DFT results

* Sc2HfS4 in #12: r2SCAN width of the hyperbolic range of photon energy 0.00 eV, chroma C* 15, lightness L* 47, redness a* 15, yellowness b* 1, least plasma energy over polarisations 3.61 eV
* IrVO4 in #12, temperature: 300, grain: 50: r2SCAN+U lattice thermal conductivity along c at 300 K by the Boltzmann equation in r2SCAN+U 11.44 W/(m K), share of the lattice thermal conductivity in r2SCAN+U at 300 K that is left in grains of 50 nm 37 %
* CdSbAs in #24, temperature: 600, bands: hse06: Boltzmann transport at a constant relaxation time (r2SCAN's bands fitted to HSE06's, with spin-orbit coupling) Seebeck coefficient without doping at 600 K -130 μV/K
* Sn2WS2 in #187: vdW-DF-cx formation energy -0.4 eV/atom
* Tl4Si2Te5Se in #4: r2SCAN+rVV10 shear modulus 7 GPa, Young's modulus 20 GPa
* NaCl-type neodymium nitride(100) surface: r2SCAN (remark: 4f levels left out) ionization potential 3.1 eV
* Cu2MgTe2 in R-3m, (11-20) surface: r2SCAN+rVV10 surface energy 0.4 J/m2
* Pd2I3Br in #4: r2SCAN shear modulus 5 GPa, Young's modulus 13 GPa